Calculated properties

AgBiTe2 (R-3m), holes by r²SCAN + spin-orbit coupling (remark: The undoped crystal's own electrons and holes change the coefficient by 10 μV/K or more up to 10²⁰ per cm³ at 300 K, up to 10²⁰ at 600 K and up to 10²¹ at 900 K, and the second set's often at heavier doping and lower temperature too. Those values hang on the overlap, and on giving electrons and holes the same relaxation time. r2SCAN can close a real gap. HSE06 gives these bands a gap of 0.15 eV) => thermopower at 600 K for a doping level of 1e+18 cm⁻³ 24 μV/K, thermopower at 600 K for a doping level of 1e+19 cm⁻³ 33 μV/K, thermopower at 600 K for a doping level of 1e+20 cm⁻³ 104 μV/K, thermopower at 600 K for a doping level of 1e+21 cm⁻³ 99 μV/K
SrCuAs (P63/mmc), electrons as charge carriers by HSE06 + spin-orbit coupling => thermopower at 600 K for a doping level of 1e+18 cm⁻³ -264 μV/K, thermopower at 600 K for a doping level of 1e+19 cm⁻³ -470 μV/K, thermopower at 600 K for a doping level of 1e+20 cm⁻³ -282 μV/K, thermopower at 600 K for a doping level of 1e+21 cm⁻³ -111 μV/K
Ge2Sb2Te5 (Cm), hole transport by HSE06 + spin-orbit coupling => thermopower at 600 K for a doping level of 1e+18 cm⁻³ -35 μV/K, thermopower at 600 K for a doping level of 1e+19 cm⁻³ -27 μV/K, thermopower at 600 K for a doping level of 1e+20 cm⁻³ 52 μV/K, thermopower at 600 K for a doping level of 1e+21 cm⁻³ 76 μV/K
GeNb3S6 (P63/mcm), hole transport by HSE06 + spin-orbit coupling => thermopower at 600 K for a doping level of 1e+18 cm⁻³ 21 μV/K, thermopower at 600 K for a doping level of 1e+19 cm⁻³ 21 μV/K, thermopower at 600 K for a doping level of 1e+20 cm⁻³ 21 μV/K, thermopower at 600 K for a doping level of 1e+21 cm⁻³ 17 μV/K
Ag2Sc2ZrS6 (P-31m), electrons as charge carriers by HSE06 + spin-orbit coupling => thermopower at 600 K for a doping level of 1e+18 cm⁻³ -655 μV/K, thermopower at 600 K for a doping level of 1e+19 cm⁻³ -457 μV/K, thermopower at 600 K for a doping level of 1e+20 cm⁻³ -264 μV/K, thermopower at 600 K for a doping level of 1e+21 cm⁻³ -100 μV/K
Cs5Nb2S4Cl9 (Immm), electrons as charge carriers by HSE06 + spin-orbit coupling (remark: The electrons are so heavy that they may hop rather than move in bands, which the calculation assumes) => thermopower at 600 K for a doping level of 1e+18 cm⁻³ -725 μV/K, thermopower at 600 K for a doping level of 1e+19 cm⁻³ -526 μV/K, thermopower at 600 K for a doping level of 1e+20 cm⁻³ -327 μV/K, thermopower at 600 K for a doping level of 1e+21 cm⁻³ -112 μV/K
AuGeAs (C2), electrons as charge carriers by HSE06 + spin-orbit coupling => thermopower at 600 K for a doping level of 1e+18 cm⁻³ -423 μV/K, thermopower at 600 K for a doping level of 1e+19 cm⁻³ -341 μV/K, thermopower at 600 K for a doping level of 1e+20 cm⁻³ -192 μV/K, thermopower at 600 K for a doping level of 1e+21 cm⁻³ -84 μV/K
NbSe2Br2 (P-1), electrons as charge carriers by r²SCAN + spin-orbit coupling (remark: The undoped crystal's own electrons and holes change the coefficient by 10 μV/K or more up to 10¹⁸ per cm³ at 900 K, and the second set's often at heavier doping and lower temperature too. Those values hang on the gap, and on giving electrons and holes the same relaxation time. r2SCAN usually makes a gap too narrow. HSE06 gives these bands a gap of 1.84 eV) => thermopower at 600 K for a doping level of 1e+18 cm⁻³ -700 μV/K, thermopower at 600 K for a doping level of 1e+19 cm⁻³ -502 μV/K, thermopower at 600 K for a doping level of 1e+20 cm⁻³ -305 μV/K, thermopower at 600 K for a doping level of 1e+21 cm⁻³ -122 μV/K
Ti3SnO7 (P21/m), electrons by HSE06 + spin-orbit coupling => thermopower at 600 K for a doping level of 1e+18 cm⁻³ -774 μV/K, thermopower at 600 K for a doping level of 1e+19 cm⁻³ -576 μV/K, thermopower at 600 K for a doping level of 1e+20 cm⁻³ -378 μV/K, thermopower at 600 K for a doping level of 1e+21 cm⁻³ -183 μV/K
CaB2O(OH)6·2H2O (P-1), hole transport by HSE06 + spin-orbit coupling (remark: The holes are so heavy that they may hop rather than move in bands, which the calculation assumes) => thermopower at 600 K for a doping level of 1e+18 cm⁻³ 786 μV/K, thermopower at 600 K for a doping level of 1e+19 cm⁻³ 588 μV/K, thermopower at 600 K for a doping level of 1e+20 cm⁻³ 390 μV/K, thermopower at 600 K for a doping level of 1e+21 cm⁻³ 191 μV/K
Ga5P3Se3 (Pmm2), electrons as charge carriers by r²SCAN + spin-orbit coupling => thermopower at 600 K for a doping level of 1e+18 cm⁻³ -442 μV/K, thermopower at 600 K for a doping level of 1e+19 cm⁻³ -258 μV/K, thermopower at 600 K for a doping level of 1e+20 cm⁻³ -148 μV/K, thermopower at 600 K for a doping level of 1e+21 cm⁻³ -82 μV/K
SrAg2GeSeS3 (P1), electrons as charge carriers by r²SCAN + spin-orbit coupling (remark: The undoped crystal's own electrons and holes change the coefficient by 10 μV/K or more up to 10¹⁸ per cm³ at 900 K, and the second set's often at heavier doping and lower temperature too. Those values hang on the gap, and on giving electrons and holes the same relaxation time. r2SCAN usually makes a gap too narrow. HSE06 gives these bands a gap of 1.25 eV) => thermopower at 600 K for a doping level of 1e+18 cm⁻³ -455 μV/K, thermopower at 600 K for a doping level of 1e+19 cm⁻³ -268 μV/K, thermopower at 600 K for a doping level of 1e+20 cm⁻³ -129 μV/K, thermopower at 600 K for a doping level of 1e+21 cm⁻³ -65 μV/K